Computed values

Q: What does r2SCAN give for Al$_2$O$_3$ in Pbca, orthorhombic (at 600 K)?
A: The cubic-to-harmonic force ratio in percent at classical thermal displacements is 14, the % of heat-carrying phonon scattering from 4ph processes is 6 and the percentage contribution of tunneling to thermal conductivity is 20.

Task: estimate the r2SCAN+SOC result for n-type carriers in YSrSi$_4$N$_7$ in P6$_3$mc, hexagonal.
Answer: peak relaxation-time-normalized power factor at 300 K 5.7 ×10¹⁰ W/(m K² s), peak relaxation-time-normalized power factor at 600 K 19 ×10¹⁰ W/(m K² s) and peak relaxation-time-normalized power factor at 900 K 38 ×10¹⁰ W/(m K² s)

Task: estimate the r2SCAN result for V$_2$Mg$_2$BaO$_8$ in R$\bar{3}$, rhombohedral.
Answer: frequency of the highest phonon mode 966 1/cm, maximum ω$_{LO}$(Γ) 966 1/cm, average phonon wavenumber 394 1/cm, Debye temp. (from avg. phonon frequency) 755 K, max. phononic bandgap width 252 1/cm and zero-point vibrational energy 73.2 meV atom⁻¹

Task: estimate the PBEsol+SOC result for TiPt8 in I4/mmm.
Answer: Drude plasma frequency 4.7 eV, square root of the mean-square Fermi velocity 0.36 ×10⁶ m/s, logarithmic moment ω$_{ln}$ of the Eliashberg function 14 meV, Allen–Dynes root-mean-square phonon frequency ω$_2$ 15 meV, Eliashberg function moment 2∫ω α²F(ω) dω 75 meV² and phonon energy at which the cumulative electron-phonon coupling λ(ω) reaches half its total 14 meV

Task: estimate the HSE06+SOC result for Cd$_2$HgO$_3$ in R$\bar{3}$m, rhombohedral.
Answer: a-axis electrical conductivity per relaxation time σ/τ of the undoped material at 900 K 0.0034 ×10¹⁸ per Ω m s and intrinsic σ/τ along c at 900 K 0.0043 ×10¹⁸ per Ω m s

Q: What does r2SCAN+U give for CrPO$_4$F in C2/c, monoclinic (at 300 K)?
A: The lattice contribution to the thermal conductivity parallel to a is 6.7 W/m-K, the b-axis lattice thermal conductivity is 6.4 W/m-K and the lattice thermal conductivity along [001] is 7.9 W/m-K.

Task: estimate the r2SCAN+SOC result for hole-type charge carriers in antarcticite (CaCl$_2$·6H$_2$O).
Answer: thermopower at 600 K for a doping level of 1e+18 cm⁻³ 765 μV K⁻¹, thermopower at 600 K for a doping level of 1e+19 cm⁻³ 566 μV K⁻¹, thermopower at 600 K for a doping level of 1e+20 cm⁻³ 368 μV K⁻¹ and thermopower at 600 K for a doping level of 1e+21 cm⁻³ 171 μV K⁻¹

Q: What does r2SCAN give for Sc$_4$N$_2$S$_3$ in C2/m, monoclinic (at 300 K)?
A: The lattice contribution to the thermal conductivity parallel to a is 7.6 W/m-K, the b-axis lattice thermal conductivity is 13 W/m-K and the lattice thermal conductivity along [001] is 7.8 W/m-K.

Q: What does r2SCAN give for ZnSnAsP in Cc?
A: The F$_{vib}$(50 K) is 34 meV atom⁻¹, the F$_{vib}$(100 K) is 30 meV atom⁻¹, the F$_{vib}$(200 K) is 12 meV atom⁻¹, the F$_{vib}$(298 K) is -17 meV atom⁻¹, the F$_{vib}$(600 K) is -148 meV atom⁻¹ and the F$_{vib}$(1000 K) is -380 meV atom⁻¹.

Q: What does r2SCAN+rVV10 give for Ac2SiI2 in R-3m (at 600 K)?
A: The lattice component of thermal conductivity (κ$_l$) is 1.3 W/m-K, the isotope-pure lattice thermal conductivity (LTC) is 1.3 W/m-K, the lattice thermal conductivity at a grain size of 100 nm is 1.0 W/m-K, the lattice thermal diffusivity α$_L$ is 1.3 mm²/s, the isochoric volumetric heat capacity is 1.00 MJ/(m³ K) and the heat-capacity-weighted anharmonic phonon linewidth as a percentage of frequency is 4.9.

Q: What does r2SCAN give for SnBaTeO$_6$ in P312, trigonal (at 600 K)?
A: The lattice contribution to the thermal conductivity parallel to a is 3.9 W/m-K, the b-axis lattice thermal conductivity is 3.9 W/m-K and the lattice thermal conductivity along [001] is 2.0 W/m-K.

Q: What does r2SCAN+rVV10 give for SnHgAg$_2$Te$_2$S$_2$ in C2, monoclinic?
A: The F$_{vib}$(50 K) is 21 meV atom⁻¹, the F$_{vib}$(100 K) is 12 meV atom⁻¹, the F$_{vib}$(200 K) is -19 meV atom⁻¹, the F$_{vib}$(298 K) is -61 meV atom⁻¹, the F$_{vib}$(600 K) is -234 meV atom⁻¹ and the F$_{vib}$(1000 K) is -523 meV atom⁻¹.